low-density amorphous InGaZnO4 (4.75 g/cm³), 9 non-hydroxyl O atoms (those within 4 Å of the defect) at interstitial H (charge -1; as a hydroxyl; nearest metals Zn at 2.5 Å, In at 2.8 Å, Ga at 2.9 Å, In at 2.9 Å and Ga at 3.5 Å) by r²SCAN (remark: not checked against measurements; a learned potential made the glass; it may ionize in a larger cell; metals trap two of the electrons, and in HSE06 such forms are almost never as stable as charge +1; includes a lasting rearrangement of the glass; without the cell's charged background, about 0.2 eV higher per unit of positive charge) => mean initial-state O 1s binding-energy shift (relative to the same atoms without the defect) 0.01 eV